CoNiSi (Pnma), (1 1 0) facet, film thickness 7.3 Å by r²SCAN => near-Fermi-level density of states (DOS, window half-width ≈ 0.2 eV) 0.496 states/eV per atom, spin polarisation in the vicinity of the Fermi level -15.57 %, maximum local spin moment 1.543 Bohr magnetons
Ba2Au (I4/mcm), (1 0 0) facet, film thickness 15.7 Å by GGA-PBEsol => near-Fermi-level density of states (DOS, window half-width ≈ 0.2 eV) 0.969 states/eV per atom
Ta2NbMo3 (P4/mmm), (1 1 0) facet, film thickness 4.5 Å by GGA-PBEsol => near-Fermi-level density of states (DOS, window half-width ≈ 0.2 eV) 1.284 states/eV per atom
Fe2NiGa (I4/mmm), (1 0 0) facet, film thickness 6.9 Å by GGA-PBEsol => near-Fermi-level density of states (DOS, window half-width ≈ 0.2 eV) 0.956 states/eV per atom, spin polarisation in the vicinity of the Fermi level -47.06 %, maximum local spin moment 2.638 Bohr magnetons
ordered Mn2Ga0.5Al2.5 (C2/m) by AM05 => near-Fermi-level density of states (DOS, window half-width ≈ 0.2 eV) 0.599 states/eV per atom, spin polarisation in the vicinity of the Fermi level -26.95 %, maximum local spin moment 2.456 Bohr magnetons
Mg4GaSn5 (P4/mmm), (1 1 0) facet, film thickness 9.4 Å by WC (remark: doubtful) => near-Fermi-level density of states (DOS, window half-width ≈ 0.2 eV) 0.333 states/eV per atom
UMn4P2 (P42/mnm), (1 0 0) facet, film thickness 10.4 Å by v2-sregTM (remark: doubtful) => near-Fermi-level density of states (DOS, window half-width ≈ 0.2 eV) 1.464 states/eV per atom
V2CoNi2Si4 (P3m1), (11-20) facet, film thickness 7.5 Å by r²SCAN => near-Fermi-level density of states (DOS, window half-width ≈ 0.2 eV) 0.458 states/eV per atom, spin polarisation in the vicinity of the Fermi level 53.70 %, maximum local spin moment 2.553 Bohr magnetons